Simulation summary

formula  symmetry  functional  volume [Å³ per atom]
Pb2CGe  P-6m2  LDA  24